Simulation summary

dimerized Ge(100)-(2×1) with one terminal Ge-H bond per dimer atom, etch step (*Ge)2(*GeH)GeH + H2O(g) + H2O(g) → (*Ge)2GeH(OH) + *GeH2 + H2O(g) (H2O breaking the Ge-Ge dimer bond, with a second H2O as the proton's relay), supercell cross-section 1.28 nm² by r²SCAN+rVV10 => length of the new Ge-O bond in the product 1.81 Å, length of the new Ge-H bond in the product 1.53 Å